Calculated properties

Task: estimate the rVV10 result for tetragonal SnGeS₂ [P4mm, No. 99].
Answer: directionally averaged hole effective mass (harmonic mean) 0.492 mₑ

Task: estimate the DFT (PBEsol) result for tetragonal Sn₄SSe₃ [P4/mmm, No. 123] (remark: without LO-TO splitting).
Answer: highest-frequency Γ mode without LO–TO splitting 165 cm-1

Q: What does r²SCAN+D4 give for 6H-SiC [P63mc] (started as P63mc) (remark: doubtful: it includes the strain energy of another functional's geometry)?
A: The formation energy is -0.38 eV per atom.
When it is measured, the formation enthalpy is -65.2 kJ/mol (6H, 298 K).

Q: What does DFT (PBEsol) give for monoclinic GeSi₃O₈ [P2/m, No. 10] (+2% equibiaxial strain in (001), other strain components zero)?
A: The calculated E_g (direct) is 2.916 eV.